GaAl4PAs4 (Imm2)
functional: optB86b-vdW
cell volume per atom: 22.7 Å^3/atom